We ran r²SCAN on ReNb3Zr2 [No. 166] and found that its DFT-r2SCAN adsorption energy of atomic fluorine is -2.937 eV.
We ran r²SCAN on the (010) Nb2LiO4 surface [No. 58] and found that its DFT-r2SCAN adsorption energy of atomic fluorine is -0.431 eV.
We ran r²SCAN on Zn2Ta [No. 194] and found that its DFT-r2SCAN adsorption energy of atomic fluorine is -1.934 eV.
We ran r²SCAN on HfTi4N4 [I4/m] (remark: −2.24 eV on another face) and found that its DFT-r2SCAN adsorption energy of atomic fluorine is -2.472 eV.
When the (101) InZr surface [No. 123] (slab: large) is calculated with r²SCAN, the DFT-r2SCAN adsorption energy of atomic fluorine is -2.33 eV.
We ran r²SCAN on the (001) Sn4Cu9Ba surface [No. 140] and found that its DFT-r2SCAN adsorption energy of atomic fluorine is -1.219 eV.
When AlCu11Y [No. 12] is calculated with r²SCAN (remark: −2.00 eV and −2.43 eV on other faces), the DFT-r2SCAN adsorption energy of atomic fluorine is -2.066 eV.
We ran r²SCAN on the (100) Zr3MgN4 surface [No. 139] and found that its DFT-r2SCAN adsorption energy of atomic fluorine is -2.236 eV.
When the (001) MoTi4N4 surface [No. 87] is calculated with r²SCAN, the DFT-r2SCAN adsorption energy of atomic fluorine is -1.977 eV.
When the (10-11) Al2CaSi2 surface [No. 164] is calculated with r²SCAN, the DFT-r2SCAN adsorption energy of atomic fluorine is -1.646 eV.
We ran r²SCAN on the (001) GaNbZr surface [No. 139] and found that its DFT-r2SCAN adsorption energy of atomic fluorine is -2.315 eV.
When the (102) Fe2TaB2 surface [No. 26] (slab: large) is calculated with r²SCAN, the DFT-r2SCAN adsorption energy of atomic fluorine is -1.808 eV.
When the (130) Ta2CaNaO6 surface [No. 65] is calculated with r²SCAN, the DFT-r2SCAN adsorption energy of atomic fluorine is -3.255 eV.
When the (111) Ga2Fe6B surface [No. 225] (slab: large) is calculated with r²SCAN, the DFT-r2SCAN adsorption energy of atomic fluorine is -1.083 eV.
We ran r²SCAN on the (11-20) Al5Co6Fe surface [No. 164] (slab: large) and found that its DFT-r2SCAN adsorption energy of atomic fluorine is -1.123 eV.
When the (111) face-centered cubic Co surface is calculated with r²SCAN, the DFT-r2SCAN adsorption energy of atomic fluorine is -0.827 eV.
When the (10-10) FeZr6Te2 surface [No. 189] is calculated with r²SCAN, the DFT-r2SCAN adsorption energy of atomic fluorine is -2.90 eV.
When the (0001) Ta2Hf3Ge3C surface [No. 193] (slab: large) is calculated with r²SCAN, the DFT-r2SCAN adsorption energy of atomic fluorine is -2.53 eV.
We ran r²SCAN on the (001) surface of Ti2Cu3 [P4/nmm] and found that its DFT-r2SCAN adsorption energy of atomic fluorine is -1.475 eV.
We ran r²SCAN on the (10-10) Hf2Sc3Sb3 surface [No. 193] and found that its DFT-r2SCAN adsorption energy of atomic fluorine is -2.879 eV.
When the (100) ordered Zr0.5Ti0.5 surface [No. 51] (slab: large) is calculated with r²SCAN, the DFT-r2SCAN adsorption energy of atomic fluorine is -3.031 eV.
When the (001) CuSr2Si surface [No. 38] is calculated with r²SCAN, the DFT-r2SCAN adsorption energy of atomic fluorine is -3.084 eV.
We ran r²SCAN on AlAu4Cu5 [No. 2] and found that its DFT-r2SCAN adsorption energy of atomic fluorine is -1.216 eV.
We ran r²SCAN on the (001) Zr4LiN5 surface [No. 87] (slab: large) and found that its DFT-r2SCAN adsorption energy of atomic fluorine is -1.981 eV.
We ran r²SCAN on the (201) CoFe2B2 surface [No. 127] and found that its DFT-r2SCAN adsorption energy of atomic fluorine is -0.793 eV.
When the (110) GaWTi2 surface [No. 225] (slab: large) is calculated with r²SCAN, the DFT-r2SCAN adsorption energy of atomic fluorine is -2.394 eV.
When the (100) surface of rock-salt TiN [Fm-3m] is calculated with r²SCAN, the DFT-r2SCAN adsorption energy of atomic fluorine is -1.659 eV.
When the (0001) AlNb2C MAX phase surface (slab: large) is calculated with r²SCAN, the DFT-r2SCAN adsorption energy of atomic fluorine is -2.22 eV.
We ran r²SCAN on the (001) MoTiB2 surface [No. 38] and found that its DFT-r2SCAN adsorption energy of atomic fluorine is -2.55 eV.
We ran r²SCAN on the (114) D023 Al3Ti surface (slab: large) and found that its DFT-r2SCAN adsorption energy of atomic fluorine is -1.703 eV.
When the (0001) surface of Ta2N [P-31m] (slab: large) is calculated with r²SCAN, the DFT-r2SCAN adsorption energy of atomic fluorine is -2.161 eV.
When the (10-14) HfYN2 surface [No. 166] is calculated with r²SCAN, the DFT-r2SCAN adsorption energy of atomic fluorine is -2.616 eV.